First-principles data

Calculations on Ti8CO4 (P-4m2, #115) with r2SCAN yield an optical reflectivity R at 450 nm of 58 %, an optical reflectivity R at 550 nm of 60 %, an optical reflectivity R at 633 nm of 62 % and an optical reflectivity R at 650 nm of 62 %.
Calculations on BaSrMg2In2 (P-3m1, #164) with r2SCAN yield an optical reflectivity R at 450 nm of 48 %, an optical reflectivity R at 550 nm of 46 %, an optical reflectivity R at 633 nm of 55 % and an optical reflectivity R at 650 nm of 57 %.
With r2SCAN, we obtain for NbPt3Zn2 (P4/mmm, #123) an optical reflectivity R at 450 nm of 58 %, an optical reflectivity R at 550 nm of 59 %, an optical reflectivity R at 633 nm of 63 % and an optical reflectivity R at 650 nm of 63 %.
Calculations on Mg3Rh2IrIn3 (P-62m) with r2SCAN yield an optical reflectivity R at 450 nm of 42 %, an optical reflectivity R at 550 nm of 51 %, an optical reflectivity R at 633 nm of 48 % and an optical reflectivity R at 650 nm of 48 %.
With r2SCAN, we obtain for Ni6Ge2Sb (P-62m, #189) an optical reflectivity R at 450 nm of 39 %, an optical reflectivity R at 550 nm of 52 %, an optical reflectivity R at 633 nm of 57 % and an optical reflectivity R at 650 nm of 58 %.
Calculations on La8RuCu2 (C2/m) with r2SCAN yield an optical reflectivity R at 450 nm of 59 %, an optical reflectivity R at 550 nm of 63 %, an optical reflectivity R at 633 nm of 64 % and an optical reflectivity R at 650 nm of 64 %.
Calculations on CaPd4P2 (Cmmm, #65) with r2SCAN yield an optical reflectivity R at 450 nm of 47 %, an optical reflectivity R at 550 nm of 54 %, an optical reflectivity R at 633 nm of 56 % and an optical reflectivity R at 650 nm of 57 %.
Calculations on Au4In3 (I4/mmm, #139) with r2SCAN yield an optical reflectivity R at 450 nm of 73 %, an optical reflectivity R at 550 nm of 73 %, an optical reflectivity R at 633 nm of 75 % and an optical reflectivity R at 650 nm of 75 %.
With r2SCAN, we obtain for Cu6Au5Sb (Immm, #71) an optical reflectivity R at 450 nm of 58 %, an optical reflectivity R at 550 nm of 66 %, an optical reflectivity R at 633 nm of 72 % and an optical reflectivity R at 650 nm of 74 %.
With r2SCAN, we obtain for Sc3ZnN (Imma, #74) an optical reflectivity R at 450 nm of 45 %, an optical reflectivity R at 550 nm of 47 %, an optical reflectivity R at 633 nm of 44 % and an optical reflectivity R at 650 nm of 44 %.
Calculations on Hf3Ti (Pmm2, #25) with r2SCAN yield an optical reflectivity R at 450 nm of 56 %, an optical reflectivity R at 550 nm of 60 %, an optical reflectivity R at 633 nm of 57 % and an optical reflectivity R at 650 nm of 56 %.
Calculations on LaPt3P (I4mm, #107) with r2SCAN yield an optical reflectivity R at 450 nm of 48 %, an optical reflectivity R at 550 nm of 37 %, an optical reflectivity R at 633 nm of 49 % and an optical reflectivity R at 650 nm of 52 %.